First-principles data

Calculations on the reaction Si-H* + SnCl4 → Si-SnCl3* + HCl on 2×1-reconstructed Si(100) with both atoms of each dimer terminated by one H apiece (lateral cell area: 1.18 nm²) with HSE06-D3(BJ)//r2SCAN+rVV10 (remark: not checked against measurements) yield a ΔE, separated reactants → separated products of -0.62 eV.

With hybrid DFT (HSE06), we obtain for nitrogen incorporated in place of oxygen in an amorphous In-Ga-O network (In-to-Ga ratio of 3 to 1) (on O site, pre-defect bond distances 1.97 Å to Ga and 2.12/2.19/2.32 Å to In, E$_{C}$ − E$_{F}$ = 0, w.r.t. ½N$_{2}$ and ½O$_{2}$) (remark: a learned potential made the glass; not checked against measurements, and a related check on crystals missed; one site in one model) a formation energy at charge +1 of 5.28 eV and a formation energy at charge -1 of 4.64 eV.

Calculations on the etch step *AlF3 + *O + HF(g) + HF(g) → *AlF3-F + *O-H + HF(g) (HF splitting its H-F bond over AlF3 and O, with a second HF as the proton's relay) on fluorinated α-Al2O3(1-102), with 8.2 terminal F and 8.2 bridging F per nm² (1.22 nm² cell) with r2SCAN+rVV10 (remark: the surface is metastable, as it has a lower form) yield an Al-F distance of the newly formed bond in the product of 1.82 Å and an O-H distance of the newly formed bond in the product of 1.00 Å.

With r2SCAN+rVV10, we obtain for Ga (single atom) / free-standing 1L h-BN with one V_B (adsorption site, 71-atom periodic sheet) a HOMO energy relative to the vacuum level on the atom's side of -5.89 eV and a LUMO energy relative to the vacuum level on the atom's side of -1.61 eV.

Calculations on layered hexagonal phase of AlN with a gallium cation fraction of 66.7%, constrained to stay flat (fully relaxed, single Ga$_{32}$Al$_{16}$N$_{48}$ SQS) with DFT (r2SCAN) (remark: not checked against measurements) yield a ΔE relative to wurtzite of 441.9 meV per formula unit.

Calculations on gaseous Mo(EtCp)(CO)2(NO)⁻ (doublet, anion of: dicarbonyl(ethylcyclopentadienyl)(nitrosyl)molybdenum) with ωB97X-D3(BJ) yield a minimum Mo–C distance between central atom and ligand of 1.926 Å, a longest center-to-ligand Mo–C distance of 2.417 Å, a Mo–N separation of 1.894 Å, a carbon–molybdenum–carbon angle of 80 degrees, a smallest C-Mo-EtCp angle of 125 degrees and a largest C-Mo-EtCp angle of 127 degrees.

With ωB97M-V/SMD//B3LYP-D4, we obtain for the aqueous cleavage of the Si-O bond of Si(CH2Cl)(OH)2-OSiH3 (a cluster model of a low-k film or a silane's monolayer) by HF (3 additional explicit water molecules, 1 M etchant, associative mechanism) (remark: this method missed its lab check) a relative electronic energy of the product complex (separated reactants set to zero) of -48.0 kJ mol⁻¹.

With r2SCAN+rVV10, we obtain for a free-standing (100) film of 8 cation layers cut from tetragonal (P42/nmc) ZrO2 (indexed on a 3.6 × 3.6 × 5.2 Å cell, with 1 H2O taken up on each face per 37 Å² cell) (remark: the same calculation in HSE06 missed its lab check; it may have no barrier to the lower form; sensitive to the arrangement of H; only metastable; the k-mesh can miss a band edge) an ionization energy (IE) from the bulk VBM to the mean vacuum level of the two faces of 6.75 eV.

With harmonic transition-state theory on r2SCAN+rVV10//rev-vdW-DF2, we obtain for the reaction TaH3Cp2* → TaH2Cp2* + H* on Si-terminated TaSi2(10-12) (remark: the same calculation in rev-vdW-DF2 missed its lab check on barriers; it probably has a faster way to split) a base-10 logarithm of the forward reaction rate constant in s⁻¹ at 200 °C of 10.0, a base-10 logarithm of the forward reaction rate constant in s⁻¹ at 300 °C of 10.4, a base-10 logarithm of the forward reaction rate constant in s⁻¹ at 400 °C of 10.7, a log10 of the site-normalized backward rate constant in s⁻¹ at unit coverages, 300 °C of 1.4 and a log₁₀ of the surface reaction probability per collision from the gas phase at 300 °C of 0.0.

With PBEsol + non-self-consistent spin-orbit coupling, we obtain for a free-standing (111) nanofilm (thickness 1.13 nm) of cubic Pt (platinum) (space group No. 225) (5 atomic layers thick, [10-1] transport direction, T = 300 K) (remark: not checked against measurements) a ballistic conductance per width G/W at -0.2 eV relative to the Fermi level of 23.4 G₀/nm, a ballistic conductance per width G/W at -0.1 eV relative to the Fermi level of 25.4 G₀/nm, a ballistic conductance per width G/W at +0.1 eV relative to the Fermi level of 20.3 G₀/nm and a ballistic conductance per width G/W at +0.2 eV relative to the Fermi level of 18.6 G₀/nm.

Calculations on Rh5 cluster on defective freestanding 1L-MoS$_{2}$, with 1 of every 16 top-face S atoms missing (no reaction with the surface) with rev-vdW-DF2 (remark: the same calculation in r2SCAN+rVV10 missed its lab check) yield an energy of the heaped or upright form less the flat-lying form of -0.14 eV.

Calculations on an O atom (bonded to 1 In, 1 Ga and 2 Zn; 2.77 Å from the defect) at interstitial H (charge -1; as a hydroxyl; nearest metals Zn at 2.4 Å, Zn at 2.6 Å, In at 2.8 Å, Zn at 3.2 Å and In at 3.3 Å) in amorphous InGaZnO4 of low density (5.53 g/cm³) with DFT (r2SCAN) (remark: not checked against measurements; a learned potential made the glass; metals trap two of the electrons, and in HSE06 such forms are almost never as stable as charge +1; without the cell's charged background, about 0.2 eV higher per unit of positive charge; with the core hole its sign may differ) yield an O 1s XPS binding energy shift (initial-state approximation) referenced to the mean of all O sites in the defect-free film of 0.12 eV and an O 1s binding energy shift in the initial-state approximation, relative to the same atom without the defect of 0.20 eV.

Calculations on magnesium-doped Hf$_{0.5}$Zr$_{0.5}$O$_{2}$ in the polar Pca2_1 phase, Mg on 6.25% of cation sites with compensating V_O on 3.12% of O sites ((111)-oriented film, ε = 0% (biaxial), one Hf$_{15}$Zr$_{15}$Mg$_{2}$O$_{62}$ special quasirandom structure, monodomain, x1 along the long cell axis, x3 along P referenced to fluorite) with DFT (LDA) (remark: not checked against measurements) yield a C44 of 73 GPa, a C55 of 80 GPa and a C66 of 104 GPa.

Calculations on an In atom (bonded to 6 O; 3.24 Å from the defect) at an O vacancy holding one H (charge +1; as H on metal; the missing O was bonded to 3 In and 1 Ga; nearest metals Ga at 1.8 Å, In at 2.2 Å, In at 2.3 Å, In at 2.3 Å and In at 3.4 Å) in amorphous In-Ga-Zn-O (In:Ga:Zn = 5:1:3) with DFT (r2SCAN) (remark: such values missed their lab check, which had only other elements; a learned potential made the glass) yield a C_Q (e²qQ/h) of ¹¹⁵In of 252 MHz and an electric field gradient asymmetry parameter of 0.59.

With DFT (r2SCAN), we obtain for Y on Si's site in beta-Si3N4 (space group P63/m) (net spin 1 μB at charge 0 and 0 μB at charge -1) (remark: from an extrapolated curve; such values missed their lab check) a reorganization energy in charge state 0, from the optimized geometry of charge state -1 of 0.50 eV and a Huang–Rhys S of the final charge state 0 after a vertical transition at the geometry of charge state -1 of 7.6.

With PW6B95-D3(BJ)//ωB97X-D3(BJ), we obtain for the ligand-exchange pathway from TaBr$_{5}$ + SiH$_{2}$Cl$_{2}$ to TaBr$_{4}$Cl + SiH$_{2}$BrCl in the gas phase (remark: not checked against measurements) a Δ‡H at 298 K (singlet PES, referenced to separated reactants) of 54.7 kJ mol⁻¹.

With LC-ωPBE-D3(BJ)/SMD//B3LYP-D4, we obtain for the aqueous oxidation of the Si-C bond of Si(OH)3-CH3 (a cluster model of a low-k organosilicate) by peracetic acid (3 more waters included explicitly, 1 mol dm⁻³ etchant, oxidation proceeds stepwise) (remark: this method missed its lab check) a ΔG of the reactant complex vs. separated reactants (25 °C) of 17.3 kJ mol⁻¹, a first transition-state free energy referenced to the reactants at infinite separation (silicon–oxygen bond formation, 25 °C) of 104.5 kJ mol⁻¹, a relative Gibbs energy of the intermediate adduct (25 °C, separated reactants taken as zero) of 94.6 kJ mol⁻¹, a Gibbs energy of the second transition state relative to the separated reactants (C-O forms, Si-C breaks, O-O breaks and H transfer, 25 °C) of 180.7 kJ/mol and a Gibbs energy ΔG of the post-reactive complex relative to the reactants at infinite separation (25 °C) of -320.5 kJ mol⁻¹.

Calculations on the etch step CH3Cl(g) → CH3 (on 1 O) + Cl (on 2 Hf) (CH3Cl breaking its C-Cl bond) on clean (001) facet of m-HfO$_{2}$ (lateral cell area of 1.06 nm²) with HSE06-D3(BJ)//r2SCAN+rVV10 (remark: not checked against measurements; the surface is metastable, as it has a lower form) yield an E$_{a}$ from the adsorbed state of 1.90 eV, a transition-state energy relative to the separated reactants of 1.01 eV and an activation barrier in the reverse direction of 3.16 eV.

With LAK on r2SCAN geometries, we obtain for an In atom (bonded to 6 O; to 4 O without the defect; 3.91 Å from the defect) at interstitial H (charge -1; as a hydroxyl; nearest metals In at 2.5 Å, In at 2.6 Å, In at 2.7 Å, Zn at 2.8 Å and In at 2.8 Å) in amorphous In-Ga-Zn-O (In:Ga:Zn = 3:1:1) (remark: such values missed their lab check, which had only other elements; a learned potential made the glass; metals trap two of the electrons, and in HSE06 such forms are almost never as stable as charge +1; includes a lasting rearrangement of the glass; the sign means little, as η is near 1) a C_Q (e²qQ/h) of ¹¹⁵In of 129 MHz.

With harmonic transition-state theory on RPBE//rev-vdW-DF2, we obtain for the reaction Ru(dmbd)(CO)2* → Ru(CO)2* + dmbd* on Ru(10-15) (dmbd: 2,3-dimethylbutadiene) a log10 of the site-normalized backward rate constant in s⁻¹ at unit coverages, 300 °C of 3.9.

With ωB97M-V/SMD//B3LYP-D4, we obtain for Si–Ge oxidation by H$_{2}$O$_{2}$(aq) in SiGe modeled as the SiH(OH)$_{2}$-GeH$_{3}$ cluster (3 more waters included explicitly, 1 mol dm⁻³ etchant, oxidation proceeds stepwise) (remark: this method missed its lab check) a ΔG of the reactant complex vs. separated reactants (25 °C) of 23.1 kJ mol⁻¹, a free energy of intermediate 1 (adduct) at 25 °C with respect to the separated reactants of 78.3 kJ mol⁻¹, a Gibbs free energy of the second intermediate (adduct) relative to the separated reactants at 25 °C of 49.7 kJ mol⁻¹, a Gibbs energy of the third transition state relative to the separated reactants (Ge-O forms, Si-Ge breaks, O-O breaks and H transfer, 25 °C) of 95.0 kJ/mol and a Gibbs energy ΔG of the post-reactive complex relative to the reactants at infinite separation (25 °C) of -460.4 kJ mol⁻¹.

With G₀W₀@r2SCAN + r2SCAN relaxation energies, we obtain for Re on Sc's site in ScAl7N8 (space group Cm) (an ordered alloy) (remark: spin-orbit coupling matters here, and is left out; less sure for a partly filled d or f shell; an unsure finite-size correction; the carriers may be the host's own; a charge may not be stable; the host's gap may be too narrow; not converged with the cell's size; not checked against measurements) a (+3/+4) transition level above the valence band of 0.51 eV.

Calculations on cubic BiPdSe (space group No. 198) (r2SCAN lattice parameters and atomic positions) with DFT (r2SCAN) yield an areal ballistic conductance for transport normal to the (001) plane of 0.284 ×10¹⁵ S/m², an areal ballistic conductance for transport normal to the (110) plane of 0.267 ×10¹⁵ S/m² and an areal ballistic conductance for transport normal to the (111) plane of 0.270 ×10¹⁵ S/m².

With r2SCAN+rVV10, we obtain for a freestanding Hf$_{0.5}$Zr$_{0.5}$O$_{2}$ membrane with (011) faces and 8 cation layers, derived from the monoclinic P21/c polymorph (alternating Hf/Zr layers, 1 substitution(s) of 2 F for one O per 38 Å² cell on each side) (remark: not checked against measurements) an effective CN in cation plane 7, counted from the surface of higher vacuum energy of 6.7 and an effective CN in cation plane 8, counted from the surface of higher vacuum energy of 5.8.